First-principles data

At the G0W0@ωB97X-D3(BJ)//ωB97X-D3(BJ) level, gaseous B(NH2)2 (name: diamidoboron) (remark: not checked against measurements) shows an electron binding energy of occupied level 7, numbered downward from the highest with degenerate levels taken together of 17.9 eV, an electron binding energy of occupied level 8, numbered downward from the highest with degenerate levels taken together of 26.8 eV and an electron binding energy of occupied level 9, numbered downward from the highest with degenerate levels taken together of 27.6 eV.
At the RPBE//rev-vdW-DF2 level, the reaction N2H4* → 2 NH2* on Ru(10-15) precovered with 0.6 cymene per nm² (1.69 nm² cell, cymene: p-cymene) (remark: not checked against measurements; the search may have missed a lower arrangement of the layer) shows a ΔrE for separately adsorbed species of -2.50 eV.